First-principles data

the learned potential PET-MAD (on structures that it relaxed and DFT didn't) run on rhombohedral Ti3Li2S6 (R-3), ion: Li, by: vacancy finished: Li vacancy migration barrier from a machine-learned potential = 0.41 eV, MLIP migration energy for three-dimensional vacancy-mediated Li diffusion = 4.35 eV